Compound; Space group; Functional; Perceptual lightness L*; a* value; CIE 1976 b* coordinate; Colour coordinate C* (CIELAB)
monoclinic ZrZn₁₁Ga; C2/m, No. 12; DFT (r2SCAN); 84; -2; -3; 4